DFT results

crystal	symmetry	system	method	remark	result	expt.
Ge6Si5C3	Cm	-1% [001] uniaxial strain	r2SCAN	-	lattice constant a 25.76 Å; lattice constant b 3.595 Å; lattice constant c 5.103 Å; density 4.384 g/cm³; mean distance to the nearest neighbour 2.067 Å; shortest distance from Si to its first shell of neighbours 1.909 Å	-
C38-type MnAlGe	-	+1% [100] uniaxial strain	r2SCAN	-	net magnetic moment 0.79 μB/atom	unstrained MnAlGe (Cu2Sb type, P4/nmm): saturation moment per atom 0.567 μB (spontaneous moment)
Ga6AlN3P4	R3m	-	PBEsol	-	formation energy -0.30 eV/atom	-
Hf2TaTiCr8	P-4m2	-	MACE-MPA-0 (machine-learned potential)	without LO-TO splitting	highest zone-center phonon frequency 317 cm-1	-
YRu2Cd3	P6/mmm	-	HSE06	-	volume 19.9 Å³/atom	-
InAlO3	R3c	-	AM05	-	mean electron effective mass 0.28 m_e	-
CuPbH6	R-3m	-	HSE06	-	density of states within about 0.2 eV of the Fermi level 0.133 states/eV per atom	-
PbSiC2	Pmm2	-	LDA	doubtful	mean Fermi velocity 6.685 10⁵ m/s	-
ordered KZr0.5Ti0.5O3	Cm	+1.6% [100] uniaxial strain	PBEsol	-	volume 13.3 Å³/atom	-
SrMoSe4	I41/amd	-	HSE06	-	volume 33.5 Å³/atom	-
Ti3Ni2Ga3	P-62m	-	MACE-MPA-0 (machine-learned potential)	-	elastic constant C44 75.79 GPa; Poisson's ratio (Hill average) 0.307; longitudinal speed of sound in a polycrystal 5.620 km/s; transverse speed of sound in a polycrystal 2.964 km/s; elastic Debye temperature 403.8 K	-
Mg2Hg4Se5S	P1	-	vdW-DF	-	mean electron effective mass 0.04 m_e	-